Simulation summary

We ran r²SCAN on HSE06 geometries on the Li-Ca pair (LiAl–CaAl) in wurtzite AlN in P6$_{3}$mc, hexagonal (charge -2, spin 1/2, about Cs symmetry, nucleus: N with 3 Al at 1.82 to 1.83 Å and 1 Li at 1.98 Å, 3.07 Å from the atom with the most spin, mean of 2 alike) (remark: in a test radical the isotropic part was over 25% off the all-electron value) and found that its ¹⁴N isotropic hyperfine coupling constant is 3.44 MHz and its nitrogen-14 anisotropic hyperfine parameter (A∥ − a)/2 is 1.89 MHz.